Computed values

[r2SCAN+rVV10] Si(100)-(2×1)-H phase with all dimers doubly occupied as H–Si–Si–H, band of the Hf-N stretch of N bonded to two C and Hf (mixed with the rock of CH3 bonded to N; 2 modes per cell) at the reacting site after the step Si-H* + HfCp(NMe2)3 → Si-Hf(C5H5)(NMe2)2* + HNMe2, 1.2 nm² cell (remark: the product may have lower forms): mean length of the stretching bonds = 2.017 Å, Cartesian force constant between the bond's two atoms (along the bond) = 18.5 eV/Å², share of the named motion in the band = 45 %
[rev-vdW-DF2] alpha-cristobalite SiO2 (101) surface carrying 4.9 × 10¹⁴ NH2/cm², band of the symmetric Si-C stretch of CH3 bonded to Si (mixed with the bend of NH bonded to two Si; one mode per cell) at the reacting site after the step N-H* + SiMe3(NMe2) → N-SiMe3* + HNMe2, 1.6 nm² cell (remark: one of several forms of this termination; the product may have lower forms): mean length of the stretching bonds = 1.881 Å